{"compound": "NbVWS₈", "space_group": "#8", "system": "1 GPa", "method": "rev-vdW-DF2", "theoretical band-gap energy [eV]": 0.00}